Simulation summary

When Cu4Si (space group I4/m, #87) is calculated with PBEsol, the V/N is 11.6 Å3/atom.

We ran r2SCAN on ordered CaPbTe0.5S1.5 (space group I4/mmm, #139) and found that its V/N is 27.4 Å3/atom.

When Cd3Zn3S4Se2 (space group Cm, #8) is calculated with HSE06, the V/N is 23.6 Å3/atom.

We ran r2SCAN on Ca4Ag2Ga (space group R-3m, #166) and found that its V/N is 28.0 Å3/atom.

When MnFeGe (space group Cmcm) is calculated with SevenNet-0 (machine-learned potential), the V/N is 12.4 Å3/atom.

When Mg4IrRhGe2 (space group P-6m2, #187) is calculated with PBEsol, the V/N is 17.1 Å3/atom.

When V5MoMn4 (space group P4/mmm, #123) is calculated with MACE-MPA-0 (machine-learned potential), the V/N is 12.5 Å3/atom.

When CsK2Li3Se3O12 (space group Imm2, #44) is calculated with r²SCAN+D3(BJ)-ATM, the V/N is 18.3 Å3/atom.

When AuSnSbTe3 (space group P21/m) is calculated with PET-OMat-S (machine-learned potential), the V/N is 31.7 Å3/atom.

When Ba3NF3 (space group P21/m, #11) is calculated with PET-MAD-S 1.6 (machine-learned potential), the V/N is 23.0 Å3/atom.

When MgHg2SSe2 (space group Cmc21, #36) is calculated with HSE06, the V/N is 27.1 Å3/atom.

When Ba2CaPbTi4O12 (space group Fmm2, #42) is calculated with MACE-MPA-0+D3(BJ) (machine-learned potential), the V/N is 12.6 Å3/atom.

We ran PBEsol on Ba3Pd2Cd2 (space group Immm, #71) (remark: doubtful: it relaxed to a cell whose proportions differ from the given one's by over 8%) and found that its V/N is 30.7 Å3/atom.

We ran r2SCAN on NaLiV2S4 (space group P-3m1) and found that its V/N is 15.4 Å3/atom.

When BaRhPtIn2 (space group P4/nmm, #129) is calculated with PBEsol, the V/N is 23.3 Å3/atom.

When NiPtAgCuAl4 (space group Pmm2, #25) is calculated with EAM (force field), the V/N is 14.9 Å3/atom.

When Bi3SbSe2Te4 (space group Pm, #6) is calculated with HSE06+D3, the V/N is 32.1 Å3/atom.

When Ta5Te2 (space group I4/mmm) is calculated with r²SCAN+D3(BJ), the V/N is 20.9 Å3/atom.

We ran r2SCAN on ordered SbTeSe0.5S0.5 (space group P-1, #2) (remark: doubtful: this method may have relaxed the cell to another structure than the given one) and found that its V/N is 32.2 Å3/atom.

When Y5SbBi4 (space group Immm, #71) is calculated with r2SCAN, the V/N is 31.3 Å3/atom.

We ran MACE-MPA-0 (machine-learned potential) on YLu5Al2N2 (space group I4/mmm, #139) and found that its V/N is 20.3 Å3/atom.

We ran PBEsol on Ag2Al7 (space group P-31m, #162) and found that its V/N is 16.3 Å3/atom.

When Sc2Hf2Ir3 (space group C2/m, #12) is calculated with r2SCAN, the V/N is 19.0 Å3/atom.

We ran SevenNet-0 (machine-learned potential) on VCrFeSi (space group F-43m, #216) and found that its V/N is 11.4 Å3/atom.

We ran PET-OMat-S (machine-learned potential) on BeP2 (space group P41212, #92) and found that its V/N is 16.4 Å3/atom.

We ran r2SCAN on Rb2CaZn2S4 (space group C2/m, #12) and found that its V/N is 25.1 Å3/atom.

When AgInSeSO8 (space group Cm, #8) is calculated with HSE06, the V/N is 15.1 Å3/atom.

We ran PBEsol on CaAu5Ge2 (space group Immm, #71) and found that its V/N is 19.5 Å3/atom.

We ran PBEsol on Au2In3 (space group P63/mmc, #194) and found that its V/N is 22.8 Å3/atom.

When Ta2NbW6Al3 (space group Immm, #71) is calculated with PBEsol, the V/N is 15.8 Å3/atom.

We ran MACE-MPA-0 (machine-learned potential) on CaYO4 (space group Cm, #8) and found that its V/N is 14.2 Å3/atom.

We ran MACE-MPA-0+D3(BJ) (machine-learned potential) on In6Ga2Te3Se3S2 (space group Cm) and found that its V/N is 29.9 Å3/atom.